strontium titanium niobium oxide Sr2TiNbO6 (P4/mmm) / PBEsol (remark: doubtful: it includes the strain energy of another functional's geometry) / ΔE_f -3.26 eV atom⁻¹
antifluorite Li2S / GW (G₀W₀@PBE) / theoretical minimum vertical band gap 6.132 eV